Simulation summary

Formula; Case; Theory; Remark; Result
Zn₂In₂S₅; V_Zn⁰ (site 1 of 2) in a sheet, 36-site supercell; r²SCAN; doubtful: the cell, or its vacuum, may be too small for this result; "thickness t measured between outermost atomic centres 13.00 Å; mean outward relaxation of the nearest neighbours around the defect 0.337 Å; maximum atomic displacement in the host lattice 1.057 Å"
VSnSe4; S substituting for Se (next to 2 Sn and 1 V) in a sheet, 4.17% S; r²SCAN; doubtful: the cells may differ in a second way, such as a distortion that only some of them made, so their differences needn't come from the stated change; "thickness t measured between outermost atomic centres 3.355 Å; relative variation of the area per atom 0.373 %"